Computed values

r²SCAN gives neutral V_Al (14-fold site) in rhombohedral Ru2IrNiAl4 intermetallic (R-3m, No. 166) (32 atoms/cell) a mean outward relaxation of the nearest neighbours around the defect of -0.021 Å and a maximum displacement of a host atom from its unrelaxed position of 0.041 Å.

r²SCAN predicts that neutral Rh_Si in cubic iridium rhodium copper silicide (IrRhCuSi) (F-43m, No. 216) (32 atoms/cell) has a mean outward relaxation of the nearest neighbours around the defect of 0.093 Å and a maximum displacement of a host atom from its unrelaxed position of 0.096 Å.

r²SCAN gives neutral V_N (site 4 of 4) in triclinic niobium tungsten aluminum nitride (NbW3Al2N6) (P1, No. 1) (36 atoms/cell) a mean outward relaxation of the nearest neighbours around the defect of 0.069 Å and a maximum displacement of a host atom from its unrelaxed position of 0.320 Å.

r²SCAN gives a neutral Cu vacancy (site 2 of 5) in SrZrCu10 (Pmmm) (24-atom cell) a mean outward relaxation of the nearest neighbours around the defect of 0.039 Å and a maximum displacement of a host atom from its unrelaxed position of 0.055 Å.

r²SCAN predicts that a neutral Ga-on-As antisite (site 1 of 3) in GaAl5As4Sb2 (P2) (24-atom cell) has a mean outward relaxation of the nearest neighbours around the defect of 0.027 Å and a maximum displacement of a host atom from its unrelaxed position of 0.132 Å.

r²SCAN gives neutral V_Al (site 5 of 5) in monoclinic Al5NAs4 (Cm, No. 8) (50 atoms/cell) (remark: doubtful: a label or description may not fit the structure that was computed) a mean outward relaxation of the nearest neighbours around the defect of 0.629 Å.

r²SCAN gives neutral V_N in trigonal Al2In2NP3 (P3m1, No. 156) (32 atoms/cell) a mean outward relaxation of the nearest neighbours around the defect of -0.032 Å and a maximum displacement of a host atom from its unrelaxed position of 0.479 Å.

r²SCAN gives neutral V_Fe in tetragonal FeIrRhPd intermetallic (P4mm, No. 99) (32 atoms/cell) a mean outward relaxation of the nearest neighbours around the defect of -0.033 Å and a maximum displacement of a host atom from its unrelaxed position of 0.081 Å.

r²SCAN predicts that a neutral Sn vacancy (site 2 of 2) in Sn3Si5 (I-42m) (40-atom cell) has a mean outward relaxation of the nearest neighbours around the defect of -0.330 Å and a maximum displacement of a host atom from its unrelaxed position of 0.385 Å.

r²SCAN gives neutral Sb_Ga in tetragonal GaGe2Sb (I-42d, No. 122) (32 atoms/cell) a mean outward relaxation of the nearest neighbours around the defect of 0.205 Å and a maximum displacement of a host atom from its unrelaxed position of 0.205 Å.

r²SCAN gives neutral V_Rb in rhombohedral rubidium potassium silver antimonide (RbK2Ag3Sb2) (R-3m, No. 166) (32 atoms/cell) a mean outward relaxation of the nearest neighbours around the defect of -0.025 Å and a maximum displacement of a host atom from its unrelaxed position of 0.214 Å.

r²SCAN gives neutral V_Pd in tetragonal MgHf3Pd4 intermetallic (P4/mmm, No. 123) (32 atoms/cell) a mean outward relaxation of the nearest neighbours around the defect of -0.034 Å and a maximum displacement of a host atom from its unrelaxed position of 0.065 Å.

r²SCAN gives neutral V_Ga (site 3 of 4) in monoclinic Ga4In4P3As5 (Pm, No. 6) (32 atoms/cell) a mean outward relaxation of the nearest neighbours around the defect of -0.124 Å and a maximum displacement of a host atom from its unrelaxed position of 0.343 Å.

r²SCAN predicts that neutral V_Mg in hexagonal MgCu2 intermetallic (P63/mmc, No. 194) (36 atoms/cell) has a mean outward relaxation of the nearest neighbours around the defect of -0.025 Å and a maximum displacement of a host atom from its unrelaxed position of 0.205 Å.

r²SCAN predicts that neutral V_Pd in orthorhombic Fe3PtPd2 intermetallic (Pmmm, No. 47) (36 atoms/cell) has a mean outward relaxation of the nearest neighbours around the defect of -0.041 Å and a maximum displacement of a host atom from its unrelaxed position of 0.071 Å.

r²SCAN gives neutral V_Si (site 7 of 8) in orthorhombic SnGe2Si4 (Imm2, No. 44) (28 atoms/cell) a mean outward relaxation of the nearest neighbours around the defect of -0.336 Å and a maximum displacement of a host atom from its unrelaxed position of 1.101 Å.